When a Ga dangling bond back-bonded to three N atoms near the interface of SiO2 on the polar faces of Al0.25Ga0.75N (0.6 Å into the Al0.25Ga0.75N from interface 1, the metal face, (0001), of Al0.25Ga0.75N against SiO2, total charge 0, reaction: among the atoms of Ga-H + H2O, a step that breaks Ga-H, Ga-O and O-H and forms Al-O, Ga-O and H-H) is calculated with r²SCAN + harmonic transition-state theory (remark: one path at one site in one model; a more direct path may be much lower; may include a change elsewhere in the stack; only H's modes are counted; no tunnelling; not checked against measurements), the kinetic isotope effect on the forward rate, hydrogen over deuterium (at 125 °C) is 3.0, the kinetic isotope effect on the forward rate, hydrogen over deuterium (at 400 °C) is 2.1, the kinetic isotope effect on the reverse rate, hydrogen over deuterium (at 125 °C) is 1.8 and the kinetic isotope effect on the reverse rate, hydrogen over deuterium (at 400 °C) is 1.8. When an In atom (bonded to 6 O; 3.28 Å from the defect) at an O vacancy (charge 0; the missing O was bonded to 1 In, 1 Ga and 2 Zn; nearest metals Ga at 1.3 Å, Zn at 1.8 Å, Zn at 1.9 Å, In at 2.4 Å and In at 3.3 Å) in a-In–Ga–Zn–O with cation ratio In:Ga:Zn = 2:3:1 is calculated with HSE06 on r²SCAN geometries (remark: such values missed their lab check, which had only other elements; a learned potential made the glass), the quadrupole coupling C_Q of ¹¹⁵In is 90 MHz. We ran r²SCAN+rVV10//rev-vdW-DF2 on the reaction Al(CH3CH(CH2)CH3)(EtCp)* → Al(CH3CH(CH2)CH3)* + (EtCp)* on Al-terminated Ni2Al3(10-11) (remark: this method puts whole depositions too far uphill; an adsorbate's ring lies on the surface, and has nearly left its metal) and found that its reaction energy (each species adsorbed separately) is -0.96 eV. When Ta interstitial in a-InGaZnO4 (net charge +5, mean of per-cell minimum-energy sites) is calculated with r²SCAN (remark: a learned potential made the glass), the Bader charge of Ta is 3.04 e and the net spin moment is 0.0 μB. We ran HSE on interstitial Si in 3C-SiC (F-43m) (3C polytype, charge +2, spin 1, about C3v symmetry, nucleus: C with 4 Si at 1.87 to 1.91 Å, 4.74 Å from the atom with the most spin, mean of 6 alike) (remark: the ground state is unsure; the cell is far too small for this state) and found that its isotropic ¹³C hyperfine coupling a is 9.16 MHz, its axial ¹³C hyperfine coupling b (A∥ = a + 2b) is 0.05 MHz, its net spin on the atom (in its Voronoi cell) is 0.005 electrons, its net s spin on the atom (in its PAW sphere) is 0.002 electrons and its net p spin on the atom (in its PAW sphere) is -0.002 electrons. When the band of the rock of NH2 bonded to Si (the 3rd highest in wavenumber of 3 such; one mode per cell) at the reacting site after the step N-H* + Hf(NMe2)4 → N-Hf(NMe2)3* + HNMe2 on β-Si3N4(0001) with 6.0 NH2 and 6.0 NH per nm² (1.5 nm² cell) is calculated with GGA-PBEsol (remark: not checked against measurements; the product may have lower forms; rough, from few k-points), the infrared intensity (per cell, summed over both in-plane directions) is 180 km/mol. We ran r²SCAN on an Au-on-Ca substitution (Au_{Ca}) in fluorite CaF2 and found that its distance from the Au atom to its nearest neighbour, F (charge +3) is 1.95 Å, its displacement of the Au atom from the lattice site (charge +3) is 0.01 Å, its distance from the Au atom to its nearest neighbour, F (charge 0) is 2.19 Å, its displacement of the Au atom from the lattice site (charge 0) is 0.00 Å, its distance from the Au atom to its nearest neighbour, F (charge -3) is 2.81 Å and its displacement of the Au atom from the lattice site (charge -3) is 1.18 Å. When a C atom (bonded to 3 H and Al; C-Al 1.95 Å) of intact adsorbed AlMe2Cl on α-quartz SiO2(10-10) with 7.6 vicinal silanols per nm² (coverage 0.76 per nm²) is calculated with PBEsol ΔSCF on r²SCAN+rVV10 geometries (remark: not checked against measurements), the core-level C 1s binding-energy shift (relative to C bonded to 3 H and Al in gaseous AlMe2Cl) is -1.31 eV. We ran HSE06-D3(BJ)//r²SCAN+rVV10 on the ligand transfer O* + SF4 → O-SF3* + F*, which hands F to a top Ti atom (originally bonded to 5 O) on TiO2 (rutile, P4₂/mnm, clean (110) surface) (lateral cell area of 1.15 nm²) (remark: not checked against measurements; sensitive to the slab's thickness) and found that its adsorption energy before reaction (negative if bound) is -0.77 eV and its reaction energy (from the separated reactants to the product) is -1.53 eV. We ran r²SCAN on HSE06 geometries on a Sr-on-Hf substitution (Sr_{Hf}) in baddeleyite-type HfO2 (charge -1, spin 1/2, about C1 symmetry, nucleus: Hf with 7 O at 2.04 to 2.23 Å, 6.77 Å from the atom with the most spin) (remark: this charge is never the stable one; the isotropic part lacks core polarization) and found that its isotropic ¹⁷⁷Hf hyperfine coupling a is 2.63 MHz and its axial ¹⁷⁷Hf hyperfine coupling b (A∥ = a + 2b) is 0.32 MHz. We ran r²SCAN+rVV10 on rev-vdW-DF2 geometries on an ordered monolayer of the carboxylic acid C12H24O3 (R-COOH → RCOO* + ½ H2, R = 11-hydroxyundecyl) on bare Au(111) (remark: not checked against measurements; without the herringbone reconstruction; a small difference, which magnifies errors) and found that its reaction energy per added molecule (on going from 3.92 to 4.58 per nm², negative if favourable) is -0.2 eV and its reaction energy per added molecule (on going from 4.58 to 5.49 per nm², negative if favourable) is -1.8 eV. We ran ωB97X-D3(BJ) on the gas-phase oxidative addition Ru(C2H5)Cp(CO) + HF → RuH(C2H5)CpF(CO) (remark: a species has a lower, rearranged form; the path may end in a higher isomer of the product) and found that its Hirshfeld charge on the Ru in the product is 0.42 e. When Si_Ag at the (111) CTB in cubic Ag (Fm-3m) is calculated with RPBE on rescaled r²SCAN geometries (VASP) (remark: not checked against measurements), the segregation energy (on the site nearest the fault plane, negative if bound) is -0.017 eV. We ran HSE on an O vacancy (charge +1; the missing O was bonded to 2 In and 2 Zn; nearest metals Zn at 1.8 Å, In at 2.2 Å, In at 2.5 Å, Zn at 2.6 Å and Ga at 3.3 Å) in amorphous In-Ga-Zn oxide (In:Ga:Zn = 1:1:2) (remark: not checked against measurements; a learned potential made the glass) and found that its energy relative to the mean of the two neighbouring charge states (positive if this form is never stable) is 0.96 eV. When gaseous SrCp (name: (cyclopentadienyl)strontium) is calculated with binary-encounter-Bethe (BEB) theory on G0W0 levels//ωB97X-D3(BJ) (remark: this method missed its lab check), the peak total electron-impact ionization cross section is 17.5 Å². When an antipolar o-HfO2 (001) film (Pbca, freestanding, 6 cation layers thick) (hkl with respect to a = 10.0 Å, b = 5.2 Å, c = 5.0 Å, bare surfaces, 1 Al on Hf sites and 1 interstitial H per 52 Å² supercell, dopants in the first cation layer) is calculated with PBEsol on r²SCAN+rVV10 geometries (remark: not checked against measurements), the solution energy (taking up corundum and H2O and giving off monoclinic HfO2) is -0.947 eV per Al and the change on doping in the vacuum-level step (face near the dopants minus far face) is -0.93 eV. When a Br atom (no bond to the surface; accepting 2 H bonds from O) of reacted HBr (split into Br (with no bond to the surface) and H (on O)) on germanium (100) surface (2×1) whose dimers each carry one hydrogen atom and one OH group, with all the groups on the same side of the row (coverage 0.78 × 10¹⁴ cm⁻²) is calculated with r²SCAN+rVV10 (remark: other products may be lower), the shortest hydrogen-bond length from H to its acceptor (accepted from O) is 2.04 Å and the height above the adsorbate-free surface's top heavy atom is 0.0 Å. When the reaction Si3H8* → SiH3SiH2SiH2* + H* on Si-terminated NbSi2(10-12) precovered with 7.8 CH3 per nm² (1.53 nm² cell) is calculated with rev-vdW-DF2 (remark: this method missed its lab check on clean surfaces' barriers; the surface itself rearranges; may include a further rebuilding of the surface; getting through the layer probably has a higher barrier; the top lies below the separated reactants or products), the energy of the transition state relative to the gas-phase reactant is -0.43 eV. When the monoanion [TiF2(OH)2(H2O)2]⁻ in water solution (distorted Oh, 2S+1 = 2) is calculated with B3LYP-D4/C-PCM with no outer waters, the O-H bond length of the most positive H is 0.970 Å, the zero-point energy is 200.5 kJ/mol and the coordination number of Ti is 6. When the reactant complex of the gas-phase abstraction Mo(PhMe)2 + CH3 → Mo(cyclo[C(CH2)CHCHCHCHCH])(PhMe) + CH4 (S = 1/2) is calculated with PBE0-D3(BJ)//ωB97X-D3(BJ) (remark: not checked against measurements), the enthalpy at 298 K relative to the separated reactants is -5.9 kJ/mol. When an As vacancy near the interface of pseudomorphic In0.5Ga0.5As on InP(001) (3.7 Å into the In0.5Ga0.5As from interface 1, at a site bonded to 2 Ga + 2 In) is calculated with TASK (remark: one site in one model; not converged with the cell's size; the same calculation in HSE06 missed its lab check), the effective correlation energy U (charge 0) is -0.03 eV and the effective correlation energy U (charge -1) is 0.47 eV. When Cd on Zn's site in MgZnSe2 (P-4m2) (an ordered alloy) is calculated with DD-RSH-CAM (remark: a charge may not be stable), the transition level above valence band (+2/0) is 0.07 eV and the transition level below conduction band (+2/0) is 3.68 eV. We ran DLPNO-CCSD(T)/CBS//B3LYP-D4 plus ωB97M-V/SMD solvation on the reaction GeH3-OH + F⁻ (Ge–O cleavage, aq) (3 added explicit waters, c(etchant) = 1 mol/L, along the associative path) (remark: this method missed its lab check) and found that its Gibbs energy of the product complex relative to the separated reactants (25 °C) is 90.2 kJ/mol. When an ordered alloy with Mg substituting for 1 of 16 W atoms in W (Im-3m) (uncharged W15Mg ordered cell, symmetry Pm-3m) is calculated with r²SCAN, the mean lattice constant a (of the host's cell) is 3.168 Å.